Calculations on perovskite BaTiO₃ with 1 La and 1 K for Ba per 8 formula units (minimum-energy arrangement among those tried, cell and ions relaxed to zero stress, Cm, pseudocubic directions a ≤ b ≤ c, single-domain state, fixed cell, 0 K) with r2SCAN+rVV10 with PBEsol's Born charges and ε∞ (remark: this method missed its lab check; seems to include a switch that may be irreversible; the cell is polar, so this may be a frozen ferroelectric's response) yield a differential permittivity along b averaged over fields from −1 to +1 MV/cm of 280, a polarisation response to a 1 MV/cm field along b, in the less polarisable sense of 5.50 μC/cm2, a dielectric energy density at 1 MV/cm applied in the less easily polarised sense of the b axis of 2.57 J/cm³, an induced polarization along b at 1 MV/cm for the field polarity with the larger response of 43.87 μC/cm2 and an energy storage density at 1 MV/cm along b, in the softer direction of 4.94 J/cm³.
With LDA, we obtain for phosphorus-doped, titanium-deficient rutile TiO₂ (4 P_Ti and 1 Ti vacancy per 16-formula-unit supercell) (minimum-energy configuration among those tried, relaxed to σ = 0, SG P1, ideal rutile axes a ≤ b, one domain, 0 K, constant strain) (remark: the same calculation in r2SCAN+rVV10 missed its lab check; the rutile cell can't hold a distortion that may lower it; the cell is polar, so this may be a frozen ferroelectric's response; undoped rutile TiO2 comes out much too soft) an effective k value along a over ±1 MV/cm of 29.1, a P_ind at 1 MV/cm along the less polarizable of +a and −a of 2.47 μC/cm2, an energy storage density at 1 MV/cm along the a axis, in the stiffer sense of 1.23 J/cm³, a field-induced polarization along a at 1 MV/cm (softer sense) of 2.50 μC/cm2 and an energy storage density at 1 MV/cm along the a axis, in the softer sense of 1.25 J/cm³.
With LDA, we obtain for In-doped rutile TiO₂ with 2 In replacing Ti and 1 O vacancy per 24 formula units (minimum-energy configuration among those tried, relaxed to σ = 0, SG P1, ideal rutile axes a ≤ b, one domain, 0 K, constant strain) (remark: the same calculation in r2SCAN+rVV10 missed its lab check; the rutile cell can't hold a distortion that may lower it; the cell is polar, so this may be a frozen ferroelectric's response; undoped rutile TiO2 comes out much too soft) a dielectric constant along c between fields of ±1 MV/cm of 211, a change in c-axis polarization on applying 1 MV/cm along c with the stiffer polarity of 17.46 μC/cm2, a capacitive energy density on charging to 1 MV/cm along +c or −c, whichever is dielectrically stiffer of 8.05 J/cm³, an induced polarization P_ind at E = 1 MV/cm (along c, softer polarity) of 19.79 μC/cm2 and an ESD at 1 MV/cm (along c, softer polarity) of 9.52 J/cm³.
Calculations on a perovskite cell of 8 SrZrO₃ units with 1 of its strontium atoms replaced by magnesium (unstressed, Pm symmetry, axes ordered a ≤ b ≤ c (pseudocubic), single domain, 0 K, fixed strain) with PBEsol (remark: not checked against measurements; the cell is polar, so this may be a frozen ferroelectric's response) yield a differential permittivity along b averaged over fields from −1 to +1 MV/cm of 33.8, an induced dipole moment per unit volume along b in a 1 MV/cm field of 2.91 μC/cm2 and an energy stored per unit volume in a 1 MV/cm field parallel to b of 1.45 J/cm³.
With LDA, we obtain for a rutile TiO₂ supercell (16 formula units) with 1 Y substituting for Ti and 1 Cl for O (lowest-energy configuration found, relaxed at zero stress, space group Cm, ideal rutile axes a ≤ b, single domain, clamped, 0 K) (remark: the same calculation in r2SCAN+rVV10 missed its lab check; the rutile cell can't hold a distortion that may lower it; the cell is polar, so this may be a frozen ferroelectric's response; its symmetry isn't settled; undoped rutile TiO2 comes out much too soft) a differential permittivity along b averaged over fields from −1 to +1 MV/cm of 112, a polarisation response to a 1 MV/cm field along b, in the less polarisable sense of 9.59 μC/cm2, a dielectric energy density at 1 MV/cm applied in the less easily polarised sense of the b axis of 3.68 J/cm³, an induced polarization along b at 1 MV/cm for the field polarity with the larger response of 10.06 μC/cm2 and an energy storage density at 1 MV/cm along b, in the softer direction of 3.94 J/cm³.
Calculations on a perovskite cell of 8 BaZrO₃ units with 6 of its zirconium atoms replaced by tin (one special quasirandom structure, stress-free geometry, space group P4/mmm, pseudocubic a ≤ b ≤ c, mechanically clamped single domain at 0 K) with LDA (remark: not checked against measurements; its symmetry isn't settled) yield a dielectric constant along c between fields of ±1 MV/cm of 24.8, an induced polarization along c at 1 MV/cm of 2.11 μC/cm2 and a stored energy density U under an electric field of 1 MV/cm along c of 1.06 J/cm³.
With r2SCAN+rVV10 with PBEsol's Born charges and ε∞, we obtain for perovskite BaZrO₃ with 1 Bi and 1 K for Ba per 8 formula units (most stable configuration found, fully relaxed, Pm symmetry, pseudocubic a ≤ b ≤ c, clamped single-domain values at 0 K) (remark: not checked against measurements; the cell is polar, so this may be a frozen ferroelectric's response) an effective k value along a over ±1 MV/cm of 41.3, a change in a-axis polarization from 0 to 1 MV/cm of 3.57 μC/cm2 and an a-axis stored energy density U at 1 MV/cm of 1.79 J/cm³.